DFT results

Aluminum occupying the silicon site at a single Shockley fault with (3,1) stacking on the (0001) plane of silicon carbide [P6_3mc, no. 186] (4H polytype, Zhdanov stacking sequence running towards the silicon face, in the -1 charge state) was studied in PBEsol on rescaled r2SCAN geometries (VASP) (remark: not checked against measurements; uncertain by about 0.005 eV from the potential step across the fault), where its segregation energy (on the site nearest the fault plane, negative if bound, from the bulk's hexagonal site, from the side of the polar fault on which the guest's energy is lower) equals 0.014 eV and its segregation energy (on the lowest site near the fault, negative if bound, from the bulk's hexagonal site, from the side of the polar fault on which the guest's energy is lower) equals -0.062 eV. Within RPBE on r2SCAN geometries, Zr_Ru at the (111) CTB in ruthenium metal [Fm-3m, no. 225] (remark: not checked against measurements) is found to have a ΔE_seg (site adjacent to the fault plane, nearest position, negative = segregation favored) of 0.248 eV and a minimum segregation energy among sites near the fault, negative if attractive of -0.089 eV. Substitutional La on the Cu site at the (111) intrinsic stacking fault in copper [Fm-3m, no. 225] was studied in RPBE on r2SCAN geometries (remark: not checked against measurements), where its ΔE_seg (site adjacent to the fault plane, nearest position, negative = segregation favored) equals -0.109 eV. Within r2SCAN+rVV10 on rescaled rev-vdW-DF2 geometries, Co/Si-terminated CoSi(100) with one Si atom in the outermost plane replaced by Cl (Cl does not stay on-site when relaxed) (remark: the same calculation in rev-vdW-DF2 missed its lab check on pure metals; the slab may have a lower magnetic state; reference state: run without spin, though it may be magnetic) is found to have a solute segregation energy (zero at the corresponding site 4.4 Å deep, negative where this site is more stable) of -5.01 eV. Within HSE06 on r2SCAN geometries, S on N's site at the prismatic stacking fault on (11-20) in GaN [P63mc] (with a shift of 1/2[1-101], charge +1) (remark: not checked against measurements) is found to have a ΔE_seg (site adjacent to the fault plane, nearest position, negative = segregation favored) of -0.316 eV. Within PBEsol on rescaled r2SCAN geometries (VASP), C on Ge's site at the intrinsic stacking fault on (111) in Ge [Fd-3m] (charge 0) (remark: not checked against measurements) is found to have a ΔE_seg (site adjacent to the fault plane, nearest position, negative = segregation favored) of 0.024 eV and a minimum segregation energy among sites near the fault, negative if attractive of -0.009 eV. Pb on Si's site at the coherent twin boundary on (111) in Si [Fd-3m] (charge 0) was studied in HSE06 on r2SCAN geometries (VASP) (remark: not checked against measurements), where its ΔE_seg (site adjacent to the fault plane, nearest position, negative = segregation favored) equals -0.070 eV. Within RPBE on r2SCAN geometries, F on Si's site at the stacking fault on (110) in MoSi2 [I4/mmm] (with a shift of 1/4[1-11]) (remark: not checked against measurements; a lower structure may be missing) is found to have a ΔE_seg (site adjacent to the fault plane, nearest position, negative = segregation favored) of 0.065 eV and a minimum segregation energy among sites near the fault, negative if attractive of -0.023 eV. Within PBEsol on r2SCAN geometries, He_i at the (11-20) prismatic stacking fault (PSF) in zinc(II) oxide [P6_3mc, no. 186] (R = 1/2[1-101], q = 0) (remark: not checked against measurements) is found to have a segregation energy at the lowest-energy site in the fault (negative = bound) of -0.688 eV. Within r2SCAN (VASP), C on P's site at the intrinsic stacking fault on (111) in InP [F-43m] (charge -1) (remark: not checked against measurements; uncertain by about 0.005 eV from the potential step across the fault) is found to have a dopant segregation energy at the site closest to the fault plane, taken from the side of the polar fault with the lower dopant energy, negative values meaning segregation is favored of 0.036 eV and a minimum segregation energy over sites near the planar fault, for the side of the polar fault on which the defect has the lower energy, negative if bound to the fault of 0.010 eV. Within PBEsol on r2SCAN geometries, Pt_Ag at the unstable stacking fault along the 1/6[11-2] slip path on (111) in elemental silver [Fm-3m, no. 225] (remark: not checked against measurements) is found to have a ΔE_seg (site adjacent to the fault plane, nearest position, negative = segregation favored) of 0.048 eV and a minimum segregation energy among sites near the fault, negative if attractive of 0.000 eV. Interstitial O atom at a coherent twin interface on the (112) plane of molybdenum [Im-3m, no. 229] was studied in r2SCAN (remark: not checked against measurements; the reference site may not be converged; may not be converged with the cell's size), where its segregation energy at the lowest-energy site in the fault (negative = bound) equals -1.497 eV. Substitutional Cu on the Cd site at the (111) intrinsic stacking fault in cadmium telluride [F-43m, no. 216] (charge state -1) was studied in r2SCAN (remark: not checked against measurements), where its dopant segregation energy at the site closest to the fault plane, taken from the side of the polar fault with the lower dopant energy, negative values meaning segregation is favored equals 0.039 eV and its minimum segregation energy over sites near the planar fault, for the side of the polar fault on which the defect has the lower energy, negative if bound to the fault equals 0.023 eV. Ni substituting for Al at the (112) antiphase boundary in ruthenium aluminide [Pm-3m, no. 221] (shift vector 1/2[11-1], laterally offset from the ideal fault structure) was studied in PBEsol on r2SCAN geometries (remark: not checked against measurements), where its ΔE_seg (site adjacent to the fault plane, nearest position, negative = segregation favored) equals -0.752 eV.